Within r²SCAN, interstitial Hf in monoclinic HfO2 [P21/c] (net spin 0 μB at charge 0 and 1 μB at charge -1) (remark: such energies were too low in their lab check) is found to have a vertical defect-to-conduction-band transition energy, initial charge -1 of 0.83 eV.